At the r2SCAN+rVV10 level, CuCd2GaTe4 (I-42m) shows a bulk modulus of 49 GPa.
At the r2SCAN+U level, CuZnW2O8 (#1) shows a bulk modulus of 126 GPa.
According to r2SCAN+rVV10, C4H2O3Cl2 (#2) has a bulk modulus of 13 GPa.
According to DFT (r2SCAN), ErHf2Sn (#63) has a bulk modulus of 87 GPa.